Calculated properties

Formula & Space group & Method & Result \\
\hline
tetragonal LiBaNpF8 & No. 82 & HSE & theoretical min. direct gap 3.11 eV \\
KSb2 & C2/m & r²SCAN+rVV10 & minimum Sb–Sb interatomic distance 2.87 Å; distance between the nearest potassium and antimony atoms 3.56 Å \\